First-principles data

Within r²SCAN, CuAg2TaS2Te2 (space group #35) (remark: doubtful: it includes the strain energy of another functional's geometry) is found to have an enthalpy of mixing ΔH_mix from the Cmm2 end members Cu3TaS2Te2 and Ag3TaS2Te2 of -10.51 meV per atom.